Simulation summary

wurtzite SrO, SG P63/mmc, σij = 0 by r2SCAN+rVV10 (remark: not checked against measurements; the wurtzite cell's phonons weren't tested) -> min(a, b, c) 4.256 Å, middle lattice parameter 4.256 Å, maximum lattice parameter 5.130 Å, formula-unit volume 40.24 Å³, maximum deviation of the atoms from their ideal crystallographic positions 0.59 Å